Computed values

atomic H adsorbed on Si-terminated tetragonal WSi2(112) precovered with 6.4 I per nm², 1.24 nm² cell by rev-vdW-DF2 (remark: this method missed its lab check on clean surfaces; the surface itself rearranges) → formation energy (against H2(g)) -0.24 eV, change in adsorption energy from the clean surface (positive if weaker) 0.33 eV
HCOO adsorbed on the Ru(10-15) surface with 1.8 preadsorbed EtCp ligands per nm², surface cell area 1.69 nm² by RPBE//rev-vdW-DF2 (remark: the same calculation in rev-vdW-DF2 missed its lab check on clean surfaces) → formation energy (against H2O(g), CH4(g) and H2(g)) 1.14 eV
atomic oxygen adsorbed on iridium (211) with CO preadsorbed at 9.1 per nm², surface cell area 1.09 nm² by rev-vdW-DF2 (remark: this method missed its lab check on clean surfaces) → formation energy (against H2O(g) and H2(g)) 1.02 eV, change in adsorption energy from the clean surface (positive if weaker) 1.23 eV
N_O near the a-Al2O3/a-InGa3Zn2O8 interface, 1.2 Å into the amorphous Al2O3 from interface 1, at a site bonded to 2 Al + 1 Ga, Fermi level at the VBM of amorphous InGa3Zn2O8, against N2 molecules and O2 molecules by HSE (remark: one site in one model; not checked against measurements) → formation energy (charge 0) 4.98 eV, formation energy (charge -1) 6.98 eV
adsorbed SiClCH3 on Co/Si-terminated CoSi2(110) by rev-vdW-DF2 (remark: this method missed its lab check) → formation energy (against CH4(g), SiH4(g), HCl(g) and H2(g)) -1.41 eV
Ti(HCl)Cp(NH)Cl2 adsorbed on N/Ti-terminated TiN(100) by optB88-vdW//rev-vdW-DF2 (remark: the same calculation in rev-vdW-DF2 missed its lab check; a bond is so stretched that an adsorbate may be little more than its pieces; some starts fell apart, so it may be short-lived) → formation energy (against Ti(s), CH4(g), HCl(g), NH3(g) and H2(g)) -1.15 eV
NH adsorbed on the Al(CH3)-precovered (5.3 nm⁻²), Al/Ni-terminated NiAl(110) surface, surface cell area 0.94 nm² by RPBE//rev-vdW-DF2 (remark: the same calculation in rev-vdW-DF2 missed its lab check on clean surfaces; an adsorbed state may be short-lived) → formation energy (against NH3(g) and H2(g)) 0.57 eV, change in adsorption energy from the clean surface (positive if weaker) 0.39 eV
O interstitial in low-density amorphous InGaZnO4 (5.53 g/cm³), at a site where it rests at charge 0 as a peroxide ion, with O bonded to Zn at 2.00 Å, Ga at 2.05 Å, In at 2.38 Å, and O bonded to Zn at 1.97 Å, Zn at 2.11 Å, Fermi level at the conduction band minimum, against ½O2 by r²SCAN (remark: a learned potential made the glass; not checked against measurements, and a related check on crystals missed; a single hole may be bound too weakly; one site in one model; includes a lasting rearrangement of the glass) → formation energy (charge -1) -0.46 eV
H_i in a-In-Mg-O (In:Mg = 5:1), mean over 6 sites with 3 In around the hydroxyl's O, Fermi level at the conduction band minimum, against ½H2 by HSE (remark: a learned potential made the glass; not checked against measurements) → formation energy (charge +1) -1.02 eV
vacant O site near the interface of the Hf0.5Zr0.5O2/SiO2 stack on the (001) face of Si, 3.6 Å into the amorphous Hf0.5Zr0.5O2 from interface 2, the first interface of SiO2 with Hf0.5Zr0.5O2, at a site bonded to 1 Hf + 3 Zr, Fermi level at the VBM of Si, against O2 molecules by HISS (remark: one site in one model; the defect moves or rebonds away from this site; not converged with the cell's size; a lower structure may be missing; not checked against measurements) → formation energy (charge +2) 2.81 eV
SiHCl2 adsorbed on Si-terminated TaSi2(10-12) precovered with 6.5 I per nm², 1.53 nm² cell by rev-vdW-DF2 (remark: this method missed its lab check on clean surfaces; the surface itself rearranges; the layer rearranges into a higher form than its reference, and a lower one may exist; an adsorbed state may be short-lived; the search may have missed a lower arrangement of the layer) → formation energy (against HCl(g), SiH4(g) and H2(g)) -1.14 eV, change in adsorption energy from the clean surface (positive if weaker) 1.32 eV
silicon monovacancy near the interface of Al2O3 with the (001) face of silicon, 4.6 Å into the Si from interface 2, the lower (001) face of Si against Al2O3, at a site bonded to 4 Si, Fermi level at the VBM of Si, against Si by HISS (remark: one site in one model; a nearby site is lower; a lower state of another sort isn't counted; not checked against measurements) → formation energy (charge -1) 5.18 eV
near-interface O vacancy in HfO2/Ge(001), 2.4 Å into the amorphous HfO2 from interface 1, the upper (001) face of Ge against HfO2, at a site bonded to 3 Hf, Fermi level at the VBM of Ge, against O2 molecules by HISS (remark: one site in one model; a lower structure may be missing; not checked against measurements) → formation energy (charge +2) 2.05 eV
CoCl adsorbed on the C2H5-precovered (5.5 nm⁻²), Al/Co-terminated CoAl(110) surface, surface cell area 0.91 nm² by rev-vdW-DF2 (remark: this method missed its lab check on clean surfaces; the program warned about an electronic state; the search may have missed a lower arrangement of the layer) → formation energy (against Co(s), HCl(g) and H2(g)) -0.35 eV, change in adsorption energy from the clean surface (positive if weaker) 0.19 eV
tmm adsorbed on Hf/N-terminated HfN(100), tmm: trimethylenemethane by optB88-vdW//rev-vdW-DF2 (remark: the same calculation in rev-vdW-DF2 missed its lab check) → formation energy (against CH4(g) and H2(g)) 2.09 eV
O_i near the a-HfO2/a-In2O3 interface, 2.4 Å into the amorphous HfO2 from interface 1, bonded to 1 Hf + 2 O at charge +2, bonded to 2 Hf + 2 In at charge -2, Fermi level at the VBM of amorphous In2O3, against O2 molecules by HSE (remark: one site in one model; its depth differs with its charge; not checked against measurements) → formation energy (charge +2) -0.76 eV